DFT results

* non-crystalline Ga2O3, O atom (bonded to 3 Ga; 3.63 Å from the defect) at an O vacancy (charge 0; the missing O was bonded to 3 Ga; nearest metals Ga at 1.4 Å, Ga at 1.6 Å, Ga at 2.3 Å, Ga at 3.1 Å and Ga at 3.6 Å): DFT (r2SCAN) (remark: such values missed their lab check; a learned potential made the glass) NQCC C_Q for ¹⁷O 4.69 MHz, quadrupole asymmetry parameter η 0.60
* wurtzite-structure ZnO with 4.17% cation-site occupancy by cerium and 4.17% charge-compensating metal-site vacancies, stress-free, one quasi-random Zn44Ce2O48 cell: DFT-PBEsol (remark: the same calculation in r2SCAN+rVV10 missed its lab check) in-plane optical dielectric constant (perpendicular to c) 5.08, ε_∞,∥ 5.22